DFT results

DFT (r2SCAN) run on cubic Cs2RuPbH6 in No. 225 finished: formation energy per atom = 0.01 eV/atom
r²SCANh run on orthorhombic Li5CuSe3 in No. 44 finished: theoretical direct gap E_g^dir = 3.12 eV, ρ_calc = 3.58 g/cm3, energy relative to competing phases = 9 meV atom⁻¹
r²SCAN+rVV10 run on KLaSiS4 in P21 finished: mean atomic volume = 25.4 Å³/atom
hybrid DFT (HSE06) run on hexagonal CsRbCd2I6 in No. 194 finished: theoretical band-gap energy = 1.94 eV